copper aluminum sulfide (CuAlS$_{2}$) (R-3m, No. 166) was studied in DFT (PBEsol), where its CBM effective mass equals 0.38 m_e. Experiment gives CuAlS2 (I-42d) an electron mass of 0.12 m_e (single crystal, exciton reflectivity analysis).

Within DFT (PBEsol), MgAl$_{2}$GeN$_{4}$ (I-42m, No. 121) is found to have a CBM effective mass of 0.34 m_e.